Computed values

DFT-r2SCAN predicts that Ti2Be2Al (No. 65) has a heat of formation of -0.32 eV atom⁻¹.

vdW-DF3-opt2 predicts that CsRbO (No. 166) has a heat of formation of -1.13 eV atom⁻¹.

DFT-r2SCAN gives SrCa2H4Te (No. 156) a heat of formation of -0.81 eV atom⁻¹.

As measured, U3O8 (Amm2) has a formation enthalpy of -3571 kJ/mol (298 K). r2SCAN+rVV10 gives hexagonal U3O8 a heat of formation of -3.44 eV atom⁻¹.